Simulation summary

Compound & Space group & System & Theory & Remark & Total magnetic moment per cell [Bohr magnetons] & Maximum site-projected spin moment [Bohr magnetons] \\
\hline
β-CuCNS & R3m & hafnium atom occupying a copper lattice site, 1 in every 8 substituted & WC & - & 3 & 1.397 \\
MgCdSSe & Cm & sodium atom occupying a magnesium lattice site (next to 1 S and 3 Se), 1 in every 8 substituted & BEEF-vdW & doubtful: the moment doesn't fit the electron count, so bands are partly filled on this k-mesh & 0.789 & 0.178 \\